{"formula": "cubic Ca₃Pb", "sg": "Pm-3m", "xc": "PET-OMAD-S (machine-learned potential)", "remark": "doubtful: the cell and its end members may not have kept one structure", "enthalpy of mixing ΔH_mix with respect to pure Fm-3m calcium and Fm-3m lead [meV atom⁻¹]": -417.0}
{"formula": "CaPb3", "sg": "Pm-3m", "xc": "PET-OMAD-S (machine-learned potential)", "remark": "doubtful: the cell and its end members may not have kept one structure", "enthalpy of mixing ΔH_mix with respect to pure Fm-3m calcium and Fm-3m lead [meV atom⁻¹]": -368.5}